Simulation summary

[r2SCAN with hybrid band edges] 4H-SiC with an a-Ta0.9Al0.1O2.4 overlayer (remark: a learned potential made the glass): valence band discontinuity (hole barrier) = 2.37 eV
[r2SCAN+rVV10] I-43m Pd16S7(110) on Fd-3m C(110): minimum atom–atom distance between film and substrate = 1.88 Å
[r2SCAN+rVV10 with HSE06 band edges] orthorhombic OsAs2 (010)/cubic GaP (110) stack: valence band offset E_v(film) − E_v(substrate) = -0.301 eV, conduction band offset E_c(film) − E_c(substrate) = -1.26 eV
[HSE06 + SOC] GaSb/HgxMg1−xSe (x = 0.375) heterojunction, pseudomorphic on GaSb(110) (remark: this method failed a lab check: barrier for electrons): conduction band offset E_c(second layer) − E_c(first layer) = -0.541 eV
[r2SCAN+rVV10] P6/mmm VB2(10-11) on I-42d CuPN2(100) (remark: this method failed a lab check: work of separation): work of separation = 1.83 J/m2
[r2SCAN+rVV10] P63/mmc Hf(0001) on P4/nmm SnO(001) (remark: this method failed a lab check: work of separation): work of separation = 1.63 J/m2
[r2SCAN+rVV10] film of orthorhombic Y3Ge5 (010) on rhombohedral SbI3 (01-12) (remark: this method failed a lab check: work of separation): work of separation = 1.12 J/m2
[r2SCAN+rVV10 with HSE06 band edges] hexagonal Ba4Ta2O9 (0001) covered by fcc Al (111) (remark: this method failed a lab check: a barrier's change between two metals on one substrate): Schottky barrier Φ_n = 4.75 eV, Schottky barrier Φ_p = 0.853 eV
[r2SCAN+rVV10] P4mm PbTiO3(100) on P4mm BaTiO3(110), fit 4: work of separation = 1.30 J/m2, minimum atom–atom distance between film and substrate = 1.89 Å, interface dipole Δ = 0.436 eV
[DFT (r2SCAN)] trigonal As2O6Sr [No. 162]: mass density = 4.93 g/cm3, decomposition energy (negative if stable) = -93 meV atom⁻¹, crystal binding energy relative to isolated atoms = 4.66 eV/atom
[r2SCAN+rVV10] film of fcc Pt (100) on cubic Mo3Ga (100), lattice match 3: work of separation = 5.52 J/m2, minimum atom–atom distance between film and substrate = 2.44 Å, interfacial contact potential = 1.67 eV
[r2SCAN+rVV10] Im-3m Mo(100) on Fm-3m LiF(100) (remark: this method failed a lab check: work of separation): work of separation = 0.579 J/m2
[r2SCAN+rVV10 with HSE06 band edges] cubic GaSb (110) covered by 1T'-MoTe2 (001) (remark: this method failed a lab check: a barrier's change between two metals on one substrate): Schottky barrier Φ_n = 0.727 eV, Schottky barrier Φ_p = -0.113 eV
[r2SCAN+rVV10] film of fcc Co (110) on cubic SrZrO3 (110) (remark: this method failed a lab check: work of separation): work of separation = 2.06 J/m2
[r2SCAN+rVV10] film of ferroelectric orthorhombic HfO2 (110) on c-BN (110): work of separation = 2.60 J/m2, minimum atom–atom distance between film and substrate = 1.55 Å, interface dipole Δ = -3.16 eV
[r2SCAN+rVV10 with HSE06 band edges] Pb (001) on a rock salt-structured BaO (001) substrate: Schottky barrier Φ_n = 1.46 eV
[r2SCAN+rVV10] monolayer Bi2Te3 on Y(0001) (remark: the sheet didn't stay whole): unrelaxed work of separation W_sep = 3.78 J/m2, vertical distance between the monolayer and the surface = 2.17 Å, WF of the contact = 3.37 eV, change in vacuum level upon adsorption of the 2D material = 1.14 eV
[r2SCAN+rVV10 with HSE06 band edges] I41/a SrWO4(101) on I-42d CuGaSe2(101): valence band offset E_v(film) − E_v(substrate) = -3.36 eV, conduction band offset E_c(film) − E_c(substrate) = 1.22 eV
[r2SCAN+rVV10] film of cubic ZnGa2O4 (111) on hexagonal WSe2 (0001): work of separation = 0.788 J/m2, minimum atom–atom distance between film and substrate = 2.34 Å, interface dipole Δ = 0.981 eV
[r2SCAN+rVV10] film of fcc Ag (111) on rhombohedral YOF (0001): minimum atom–atom distance between film and substrate = 2.69 Å, interface dipole Δ = 0.594 eV
[r2SCAN+rVV10 with HSE06 band edges] trirutile Bi2MgO6 (110)/cubic ZnS (110) stack: valence band offset E_v(film) − E_v(substrate) = -0.925 eV, conduction band offset E_c(film) − E_c(substrate) = -3.26 eV
[r2SCAN+rVV10 with HSE06 band edges] hexagonal CaP (10-10)/cubic GaAs (110) stack: valence band offset E_v(film) − E_v(substrate) = -0.167 eV, conduction band offset E_c(film) − E_c(substrate) = -0.446 eV
[r2SCAN+rVV10] film of bcc Li (110) on cubic Ca3BiN (110): minimum atom–atom distance between film and substrate = 1.99 Å, interface dipole Δ = 1.82 eV
[r2SCAN+rVV10] I41/amd Sn(100) on P6/mmm VB2(10-11): work of separation = 1.61 J/m2, minimum atom–atom distance between film and substrate = 2.36 Å, interfacial contact potential = -0.718 eV